{"formula": "PtPdGe2Si2", "sg": "R-3m", "xc": "r2SCAN-L", "remark": "doubtful: it includes the strain energy of another functional's geometry", "enthalpy of formation [eV/atom]": -0.10}
{"formula": "strontium phosphide (SrP)", "sg": "C2/m", "xc": "GGA-PBEsol", "enthalpy of formation [eV/atom]": -0.87}
{"formula": "C5H10N10O2", "sg": "P-1", "xc": "r2SCAN+D3(BJ)", "enthalpy of formation [eV/atom]": 0.06}
{"formula": "strontium calcium titanium oxide (Sr2CaTi3O9)", "sg": "Pm", "xc": "LDA", "remark": "doubtful: it includes the strain energy of another functional's geometry", "enthalpy of formation [eV/atom]": -3.78}